Calculated properties

| Compound | Symmetry | Case | Functional | Remark | Result |
|---|---|---|---|---|---|
| W2Mo | P-3m1, #164 | (10-10) facet, 3.9 Å film | PBEsol | - | vacuum work function 4.35 eV |
| PtAuSn8 | - | (010) film, about 12 Å thick (on the ordered crystal's own axes), with Pb for the outermost Sn | PBE | - | nearest-neighbor distance averaged over all atoms 2.846 Å; distance between the outermost atomic planes 9.043 Å; minimum distance d_min from a substitution site to any atom in the rest of the slab 2.980 Å |
| Li2TaNbO6 | R3 | neutral Li-on-Ta antisite, 40-atom cell, from the pure elements | PET-OMat-S (machine-learned potential) | - | formation energy 12.22 eV |
| ordered W0.5Mo0.5O3 | Pmn21, #31 | nanosheet, 1 layer | PBE | doubtful | ionisation energy 8.81 eV |